First-principles data

Compound, Space group, System, Method, Remark, Result
Sc2BeAl3, P63/mmc, -, r2SCAN meta-GGA, -, formation energy -0.41 eV/atom
zinc orthosilicate-II, -, temperature: 300, r2SCAN meta-GGA, -, lattice thermal conductivity in its best direction at 300 K by the Boltzmann equation in r2SCAN 11.00 W/(m K); mean lattice thermal conductivity with one isotope of each element at 300 K by the Boltzmann equation in r2SCAN 10.72 W/(m K); share of the heat-carrying phonons' scattering that is by four-phonon collisions at 300 K by the Boltzmann equation in r2SCAN 6.7 %; free path beyond which half of the heat is carried at 300 K by the Boltzmann equation in r2SCAN 78.8 nm; lattice thermal conductivity along a at 300 K by the Boltzmann equation in r2SCAN 10.19 W/(m K); lattice thermal conductivity along b at 300 K by the Boltzmann equation in r2SCAN 10.19 W/(m K)
Na2AgCu3O6, C2/m, -, "r2SCAN+U, from the elastic constants", -, longitudinal sound speed of a polycrystal 4.45 km/s; shear sound speed of a polycrystal 2.33 km/s; Debye temperature from the elastic constants 308 K
LuYGaSbO7, C2/c, -, HSE06 hybrid DFT, -, calculated band gap 4.90 eV
RbTlO2, R-3m, carriers: electrons, "a model fitted to full electron-phonon transport (PBEsol, on bands fitted to HSE06's)", -, "best power factor with electrons, as a mean over directions, by a model fitted to full matrix elements 3.2 μW/(cm K²)"
Zn2SeS, P-4m2, -, r2SCAN meta-GGA, -, volume 21.1 Å³/atom
Li2BeSnTe4 (1 0 1) surface, I-4, -, r2SCAN+rVV10, may be polar, surface energy 0.46 J/m2
Mn16Ge3SbTe8, Cmmm, -, r2SCAN meta-GGA, -, largest atomic moment 4.07 μB; magnetisation 0.00 T; size of the spin polarisation at Fermi level 0.00 %; lead of parallel spins over the best other order -307 meV per magnetic atom
chalcopyrite CuAlS2, I-42d, carriers: electrons, "PBEsol, with HSE06's band energies", -, "electron mobility from full matrix elements, along the best axis 400 cm²/(V s); electron mobility in the basal plane, where the crystal is tetragonal, trigonal or hexagonal 400 cm²/(V s); electron mobility along c, where the crystal is tetragonal, trigonal or hexagonal 270 cm²/(V s); weighted electron mobility, the mobility times the density-of-states mass to the power 3/2 130 cm²/(V s); momentum relaxation time of electrons 73 fs; size of the Seebeck coefficient with 10¹⁸ electrons per cm³, by that model 360 μV/K"
Rh2Te, I4/mmm, -, r2SCAN meta-GGA, -, density 10.20 g/cm³; cohesive energy 4.61 eV/atom; states at Fermi level 0.447 per eV per atom
CdIn3AsSe4, R3m, -, r2SCAN+rVV10, -, static dielectric constant 9.8
K2HgTiO4, Pnma, -, HSE06+D3, -, calculated band gap 3.75 eV
KAlSn5, C2, -, r2SCAN+rVV10, -, density 4.83 g/cm³; energy above competing phases 56 meV/atom; cohesive energy 3.25 eV/atom
Cs2Rb6AuIn11, R-3c, -, r2SCAN meta-GGA, -, shear modulus 8 GPa; Young's modulus 20 GPa
Sr2NiO3, Immm, -, r2SCAN meta-GGA, -, net magnetic moment 0.00 μB/atom
ZrTiN2, I41/amd, spin-orbit: if heavy, linear response in r2SCAN, -, electron-phonon coupling λ 1.02